First-principles data

Task: estimate the r²SCAN+rVV10 result for bis(cyclopentadienyl)dihydridomolybdenum adsorbed on a full inhibitor layer of bis(dimethylamino)dimethylsilane (bound by SiMe2(NMe2)2 → SiC4H12N* + C2H6N*; 1.1 per nm²), less one molecule per cell, on clean TiN(100) (1.78 nm² cell).
Answer: nearest-neighbour distance from the molecule's H to surface Ti 1.97 Å, nearest-neighbour distance from the molecule's C to surface Ti 2.39 Å, nearest-neighbour distance from the molecule's Mo to surface N 2.16 Å, h(Mo) of the precursor above the uppermost heavy atom of the unperturbed layer -0.8 Å and Bader charge of the adsorbate -0.94 e